Simulation summary

| Compound | Symmetry | Functional | Density of states within about 0.2 eV of the Fermi level [states/eV per atom] | Mean Fermi velocity [10⁵ m/s] |
|---|---|---|---|---|
| WCu | P63/mmc | r2SCAN+SOC | 0.993 | 2.721 |